{"compound": "monoclinic Ti₆CN₅", "space_group": "#12", "system": "(131) surface plane", "method": "DFT (r2SCAN)", "WF [eV]": 2.92}
{"compound": "ThSi2-type BaGe₂", "space_group": "#141", "system": "(112) surface plane", "method": "DFT (r2SCAN)", "WF [eV]": 3.25}
{"compound": "orthorhombic CoNi₂Si₆", "space_group": "#71", "system": "(100) surface plane, non-spin-polarized", "method": "DFT (r2SCAN)", "WF [eV]": 4.92}
{"compound": "orthorhombic Sc₂NbB₅", "space_group": "#51", "system": "(112) surface plane", "method": "DFT (r2SCAN)", "WF [eV]": 3.80}
{"compound": "tetragonal SmNi₂B₂C", "space_group": "#139", "system": "(112) surface plane, non-spin-polarized", "method": "DFT (r2SCAN)", "WF [eV]": 3.87}
{"compound": "trigonal ScNb₂N₂H", "space_group": "#164", "system": "(011̄2) surface plane", "method": "DFT (r2SCAN)", "WF [eV]": 2.94}
{"compound": "tetragonal NiAg₅Al₂", "space_group": "#123", "system": "(103) surface plane, non-spin-polarized", "method": "DFT (r2SCAN)", "WF [eV]": 4.42}
{"compound": "rhombohedral Sr₄ONH₂", "space_group": "#166", "system": "(011̄2) surface plane", "method": "r2SCAN+rVV10", "WF [eV]": 2.83}